crystal	method	remark	exchange rate per path with a surface atom at 25 °C [s⁻¹]	exchange rate per path with a surface atom at 100 °C [s⁻¹]	exchange rate per path with a surface atom at 250 °C [s⁻¹]	exchange rate per path with a surface atom at 400 °C [s⁻¹]
a single Ni adatom on Al(111) under 1.5% of biaxial compression	transition-state theory on r2SCAN+rVV10	not checked against measurements; the prefactor is assumed, and may be tenfold off	880	72000	1.1e+07	1.7e+08